Calculated properties

crystal & space group & theory & lattice constant a [angstrom] & lattice constant b [angstrom] & c [angstrom] & crystallographic density D$_{x}$ [g/cm³] & average nearest-neighbor distance [angstrom] & β angle of the conventional unit cell [degrees] & measured \\
\hline
NaNiO$_{2}$ & #14 & DFT (PBEsol) & 5.403 & 3.006 & 5.036 & 4.824 & 2.001 & 106.9 & NaNiO2 (monoclinic low-temperature form, C2/m): density 4.72 g/cm³ \\